TmPtSn (P-62m); DFT (r2SCAN) (remark: metallic, and in good metals electrons carry most of the heat); bulk over shear modulus 2.03; longitudinal sound speed 4.04 km/s; transverse sound speed 2.20 km/s; mean sound speed 2.45 km/s; Debye temperature 265 K; minimum lattice thermal conductivity 0.62 W/(m K)
tetragonal RhIr3Al4 (I4/mmm, tetragonal); DFT (r2SCAN) (remark: metallic, and in good metals electrons carry most of the heat); bulk over shear modulus 2.07; longitudinal sound speed 5.71 km/s; transverse sound speed 3.09 km/s; mean sound speed 3.45 km/s; Debye temperature 433 K; minimum lattice thermal conductivity 1.2 W/(m K)
orthorhombic Sr2TaN3 (Cmc2_1, orthorhombic); DFT (r2SCAN); bulk over shear modulus 2.74; longitudinal sound speed 4.79 km/s; transverse sound speed 2.37 km/s; mean sound speed 2.66 km/s; Debye temperature 298 K; minimum lattice thermal conductivity 0.75 W/(m K)
monoclinic Ba2Ag2S3 (C2/m, monoclinic); r2SCAN+rVV10; bulk over shear modulus 3.36; longitudinal sound speed 3.69 km/s; transverse sound speed 1.70 km/s; mean sound speed 1.92 km/s; Debye temperature 195 K; minimum lattice thermal conductivity 0.46 W/(m K)